Within PBEsol (partly with r2SCAN force constants) + T-matrix and Boltzmann transport, Al on Sn's site in rutile SnO2 in P42/mnm (neutral, 1 unpaired electron, 1e20 defects/cm³) (remark: the same calculation in r2SCAN missed its lab check; leaves out scattering by the defect's spin or reorientation; sensitive to a small gap between the defect's levels) is found to have a mean phonon-defect scattering rate at 1.5 THz (force-constant perturbation only) of 2.5 ns⁻¹, a mean phonon-defect scattering rate at 2 THz (force-constant perturbation only) of 8.2 ns⁻¹, a mean phonon-defect scattering rate at 3 THz (force-constant perturbation only) of 73 ns⁻¹, a mean phonon-defect scattering rate at 4 THz (force-constant perturbation only) of 77 ns⁻¹, a mean phonon-defect scattering rate at 6 THz (force-constant perturbation only) of 100 ns⁻¹ and a mean phonon-defect scattering rate at 8 THz (force-constant perturbation only) of 150 ns⁻¹.
Within r2SCAN + T-matrix and Boltzmann transport, Ni replacing Ga (Ni(Ga)) in beta-gallium sesquioxide in C2/m (octahedral Ga site, charge +1, no free-carrier scattering, 1e20 defects/cm³) (remark: this method missed its lab check on dopants that give free carriers; the defect's scattering is probably a little low; the change in the bonds probably reaches beyond the atoms calculated; the longest shear waves are probably too slow) is found to have a mean phonon-defect scattering rate at 1 THz (force-constant perturbation only) of 0.13 ns⁻¹.
Er on Si's site in 3C-SiC in F-43m (neutral, 1 unpaired electron, 1e20 defects/cm³) was studied in r2SCAN + T-matrix and Boltzmann transport (remark: this method missed its lab check; leaves out scattering by the defect's spin or reorientation), where its mean phonon-defect scattering rate at 2 THz (force-constant perturbation only) equals 0.70 ns⁻¹, its mean phonon-defect scattering rate at 3 THz (force-constant perturbation only) equals 4.9 ns⁻¹, its mean phonon-defect scattering rate at 4 THz (force-constant perturbation only) equals 32 ns⁻¹, its mean phonon-defect scattering rate at 6 THz (force-constant perturbation only) equals 230 ns⁻¹, its mean phonon-defect scattering rate at 8 THz (force-constant perturbation only) equals 130 ns⁻¹ and its mean phonon-defect scattering rate at 12 THz (force-constant perturbation only) equals 55 ns⁻¹.
P replacing O (P(O)) in rhombohedral IGZO (ZnInGaO4) in R3m (ordered model, (3 Ga + 1 Zn)-coordinated O site, charge -1, no free-carrier scattering, 1e20 defects/cm³) was studied in r2SCAN + T-matrix and Boltzmann transport (remark: this method missed its lab check on dopants that give free carriers; the defect's scattering is probably a little low; the real, disordered material conducts heat much less well), where its mean phonon-defect scattering rate at 0.5 THz (force-constant perturbation only) equals 0.11 ns⁻¹ and its mean phonon-defect scattering rate at 1 THz (force-constant perturbation only) equals 2.5 ns⁻¹.
Within PBEsol (partly with r2SCAN force constants) + T-matrix and Boltzmann transport, Ir replacing Ga (Ir(Ga)) in ZB gallium monoarsenide (charge +1, 1 unpaired electron, no free-carrier scattering, 1e20 defects/cm³) (remark: the same calculation in r2SCAN missed its lab check on dopants that give free carriers; the defect's scattering is probably a little low; leaves out scattering by the defect's spin or reorientation; rough, as its electronic state depends on the k-points) is found to have a mean phonon-defect scattering rate at 0.5 THz (force-constant perturbation only) of 0.60 ns⁻¹, a mean phonon-defect scattering rate at 1 THz (force-constant perturbation only) of 34 ns⁻¹, a mean phonon-defect scattering rate at 1.5 THz (force-constant perturbation only) of 110 ns⁻¹, a mean phonon-defect scattering rate at 2 THz (force-constant perturbation only) of 50 ns⁻¹, a mean phonon-defect scattering rate at 3 THz (force-constant perturbation only) of 48 ns⁻¹ and a mean phonon-defect scattering rate at 4 THz (force-constant perturbation only) of 11 ns⁻¹.
F replacing Se (F(Se)) in zinc-blende ZnSe in F-43m (charge +1, F relaxed off the site, no free-carrier scattering, 1e20 defects/cm³) was studied in HSE06 (partly with r2SCAN force constants) + T-matrix and Boltzmann transport (remark: the same calculation in r2SCAN missed its lab check on dopants that give free carriers; the defect's scattering is probably a little low), where its mean phonon-defect scattering rate at 0.5 THz (force-constant perturbation only) equals 0.53 ns⁻¹, its mean phonon-defect scattering rate at 1 THz (force-constant perturbation only) equals 38 ns⁻¹, its mean phonon-defect scattering rate at 1.5 THz (force-constant perturbation only) equals 81 ns⁻¹, its mean phonon-defect scattering rate at 2 THz (force-constant perturbation only) equals 58 ns⁻¹ and its mean phonon-defect scattering rate at 3 THz (force-constant perturbation only) equals 66 ns⁻¹.
Substitutional Bi (Bi(C)) in diamond (carbon) (neutral, 1 unpaired electron, 1e20 defects/cm³) was studied in PBEsol (partly with r2SCAN force constants) + T-matrix and Boltzmann transport (remark: the same calculation in r2SCAN missed its lab check; leaves out scattering by the defect's spin or reorientation; from a small supercell, whose images affect the defect strongly), where its mean phonon-defect scattering rate at 4 THz (force-constant perturbation only) equals 1.5 ns⁻¹, its mean phonon-defect scattering rate at 6 THz (force-constant perturbation only) equals 12 ns⁻¹, its mean phonon-defect scattering rate at 8 THz (force-constant perturbation only) equals 90 ns⁻¹, its mean phonon-defect scattering rate at 12 THz (force-constant perturbation only) equals 260 ns⁻¹, its mean phonon-defect scattering rate at 16 THz (force-constant perturbation only) equals 140 ns⁻¹ and its mean phonon-defect scattering rate at 24 THz (force-constant perturbation only) equals 110 ns⁻¹.
Ta on Al's site in zinc-blende AlP in F-43m (charge +2, no free-carrier scattering, 1e20 defects/cm³) was studied in HSE06 (partly with r2SCAN force constants) + T-matrix and Boltzmann transport (remark: the same calculation in r2SCAN missed its lab check on dopants that give free carriers; the defect's scattering is probably a little low; from a small supercell, whose images affect the defect strongly), where its mean phonon-defect scattering rate at 1 THz (force-constant perturbation only) equals 0.18 ns⁻¹, its mean phonon-defect scattering rate at 1.5 THz (force-constant perturbation only) equals 0.97 ns⁻¹, its mean phonon-defect scattering rate at 2 THz (force-constant perturbation only) equals 3.5 ns⁻¹, its mean phonon-defect scattering rate at 3 THz (force-constant perturbation only) equals 25 ns⁻¹, its mean phonon-defect scattering rate at 4 THz (force-constant perturbation only) equals 61 ns⁻¹ and its mean phonon-defect scattering rate at 6 THz (force-constant perturbation only) equals 66 ns⁻¹.
Interstitial B (B(i)) in diamond-cubic germanium (charge -1, no free-carrier scattering, 1e20 defects/cm³) was studied in r2SCAN + T-matrix and Boltzmann transport (remark: this method missed its lab check on dopants that give free carriers; rough, as its electronic state depends on the k-points), where its mean phonon-defect scattering rate at 0.5 THz (force-constant perturbation only) equals 0.17 ns⁻¹, its mean phonon-defect scattering rate at 1 THz (force-constant perturbation only) equals 4.3 ns⁻¹, its mean phonon-defect scattering rate at 1.5 THz (force-constant perturbation only) equals 75 ns⁻¹, its mean phonon-defect scattering rate at 2 THz (force-constant perturbation only) equals 110 ns⁻¹, its mean phonon-defect scattering rate at 3 THz (force-constant perturbation only) equals 84 ns⁻¹ and its mean phonon-defect scattering rate at 4 THz (force-constant perturbation only) equals 78 ns⁻¹.
W replacing Si (W(Si)) in zinc-blende GeSi in F-43m (ordered model, charge -1, 1 unpaired electron, no free-carrier scattering, 1e20 defects/cm³) was studied in HSE06 (partly with r2SCAN force constants) + T-matrix and Boltzmann transport (remark: the same calculation in r2SCAN missed its lab check on dopants that give free carriers; leaves out scattering by the defect's spin or reorientation; from a small supercell, whose images affect the defect strongly; the real, disordered material conducts heat much less well; the force constants are rough), where its mean phonon-defect scattering rate at 0.5 THz (force-constant perturbation only) equals 0.063 ns⁻¹, its mean phonon-defect scattering rate at 1 THz (force-constant perturbation only) equals 0.92 ns⁻¹, its mean phonon-defect scattering rate at 1.5 THz (force-constant perturbation only) equals 4.3 ns⁻¹, its mean phonon-defect scattering rate at 2 THz (force-constant perturbation only) equals 16 ns⁻¹, its mean phonon-defect scattering rate at 3 THz (force-constant perturbation only) equals 97 ns⁻¹ and its mean phonon-defect scattering rate at 4 THz (force-constant perturbation only) equals 45 ns⁻¹.
C replacing Zn (C(Zn)) in zinc-blende ZnTe (neutral, 1e20 defects/cm³) was studied in PBEsol (partly with r2SCAN force constants) + T-matrix and Boltzmann transport (remark: the same calculation in r2SCAN missed its lab check; from a small supercell, whose images affect the defect strongly), where its mean phonon-defect scattering rate at 0.5 THz (force-constant perturbation only) equals 0.32 ns⁻¹, its mean phonon-defect scattering rate at 1 THz (force-constant perturbation only) equals 12 ns⁻¹, its mean phonon-defect scattering rate at 1.5 THz (force-constant perturbation only) equals 35 ns⁻¹ and its mean phonon-defect scattering rate at 2 THz (force-constant perturbation only) equals 24 ns⁻¹.
Within PBEsol (partly with r2SCAN force constants) + T-matrix and Boltzmann transport, Co replacing Hf (Co(Hf)) in monoclinic hafnium(IV) oxide (charge -2, 3 unpaired electrons, no free-carrier scattering, 1e20 defects/cm³) (remark: the same calculation in r2SCAN missed its lab check on dopants that give free carriers; the defect's scattering is probably a little low; leaves out scattering by the defect's spin or reorientation; the host's anharmonic force constants fit less well than usual) is found to have a mean phonon-defect scattering rate at 1.5 THz (force-constant perturbation only) of 7.0 ns⁻¹, a mean phonon-defect scattering rate at 2 THz (force-constant perturbation only) of 60 ns⁻¹, a mean phonon-defect scattering rate at 3 THz (force-constant perturbation only) of 91 ns⁻¹, a mean phonon-defect scattering rate at 4 THz (force-constant perturbation only) of 66 ns⁻¹, a mean phonon-defect scattering rate at 6 THz (force-constant perturbation only) of 79 ns⁻¹ and a mean phonon-defect scattering rate at 8 THz (force-constant perturbation only) of 81 ns⁻¹.
Within r2SCAN + T-matrix and Boltzmann transport, As replacing Si (As(Si)) in beta-trisilicon tetranitride (charge -3, As relaxed off the site, like an interstitial beside a vacancy, no free-carrier scattering, 1e20 defects/cm³) (remark: this method missed its lab check on dopants that give free carriers; the defect's scattering is probably a little low; this method makes the pure crystal's conductivity far too high) is found to have a mean phonon-defect scattering rate at 2 THz (force-constant perturbation only) of 1.1 ns⁻¹, a mean phonon-defect scattering rate at 3 THz (force-constant perturbation only) of 13 ns⁻¹, a mean phonon-defect scattering rate at 4 THz (force-constant perturbation only) of 45 ns⁻¹, a mean phonon-defect scattering rate at 6 THz (force-constant perturbation only) of 200 ns⁻¹, a mean phonon-defect scattering rate at 8 THz (force-constant perturbation only) of 220 ns⁻¹ and a mean phonon-defect scattering rate at 12 THz (force-constant perturbation only) of 210 ns⁻¹.
W replacing In (W(In)) in zinc-blende indium monoarsenide in F-43m (charge +1, 2 unpaired electrons, no free-carrier scattering, 1e20 defects/cm³) was studied in HSE06 (partly with r2SCAN force constants) + T-matrix and Boltzmann transport (remark: the same calculation in r2SCAN missed its lab check on dopants that give free carriers; the defect's scattering is probably a little low; leaves out scattering by the defect's spin or reorientation), where its mean phonon-defect scattering rate at 0.5 THz (force-constant perturbation only) equals 0.025 ns⁻¹, its mean phonon-defect scattering rate at 1 THz (force-constant perturbation only) equals 1.1 ns⁻¹, its mean phonon-defect scattering rate at 1.5 THz (force-constant perturbation only) equals 15 ns⁻¹ and its mean phonon-defect scattering rate at 2 THz (force-constant perturbation only) equals 51 ns⁻¹.
Within r2SCAN + T-matrix and Boltzmann transport, La replacing Be (La(Be)) in wurtzite beryllium monoxide in P6_3mc (charge +1, no free-carrier scattering, 1e20 defects/cm³) (remark: this method missed its lab check on dopants that give free carriers; the defect's scattering is probably a little low) is found to have a mean phonon-defect scattering rate at 3 THz (force-constant perturbation only) of 6.3 ns⁻¹, a mean phonon-defect scattering rate at 4 THz (force-constant perturbation only) of 31 ns⁻¹, a mean phonon-defect scattering rate at 6 THz (force-constant perturbation only) of 290 ns⁻¹, a mean phonon-defect scattering rate at 8 THz (force-constant perturbation only) of 210 ns⁻¹, a mean phonon-defect scattering rate at 12 THz (force-constant perturbation only) of 150 ns⁻¹ and a mean phonon-defect scattering rate at 16 THz (force-constant perturbation only) of 170 ns⁻¹.
Interstitial W (W(i)) in cubic boron nitride (BN) in F-43m (neutral, 1e20 defects/cm³) was studied in r2SCAN + T-matrix and Boltzmann transport (remark: this method missed its lab check), where its mean phonon-defect scattering rate at 3 THz (force-constant perturbation only) equals 3.5 ns⁻¹, its mean phonon-defect scattering rate at 4 THz (force-constant perturbation only) equals 14 ns⁻¹, its mean phonon-defect scattering rate at 6 THz (force-constant perturbation only) equals 150 ns⁻¹, its mean phonon-defect scattering rate at 8 THz (force-constant perturbation only) equals 310 ns⁻¹, its mean phonon-defect scattering rate at 12 THz (force-constant perturbation only) equals 350 ns⁻¹ and its mean phonon-defect scattering rate at 16 THz (force-constant perturbation only) equals 290 ns⁻¹.